Computed values

The reaction Si-H* + Ru(tmm)(CO)3 → Si-Ru(CO)3(tmm·H)* (Ru(tmm)(CO)3 = tricarbonyl(trimethylenemethane)ruthenium) on dimerized Si(100)-(2×1) surface saturated with one H atom per dimer atom (1.18 nm² surface unit cell, gas-phase pressure of 10 Pa) was studied in transition-state theory on rev-vdW-DF2//r2SCAN+rVV10 (remark: this method missed its lab check on sticking probabilities; from a constrained structure, not a true saddle; with estimated vibrations), where its Arrhenius activation energy of the reaction from the adsorbed state (250 °C) equals 1.45 eV, its log10 of the rate constant of the reaction from the adsorbed state in s⁻¹ (250 °C) equals -0.2, its log10 of the reverse rate constant in s⁻¹ (250 °C) equals -1.5 and its log10 of the forward rate per site in s⁻¹, ignoring the reverse reaction (250 °C) equals -10.7. Within RPBE//rev-vdW-DF2, SiH₂I₂* dissociation to SiHI₂* and H* on the Ni/Si-terminated NiSi(111) surface with 2.6 preadsorbed Si atoms per nm² (periodic surface cell of 1.16 square nanometres) (remark: DFT didn't follow the whole path; the reactant is unbound in this method, so this means little) is found to have an activation barrier from the adsorbed reactant of 0.50 eV.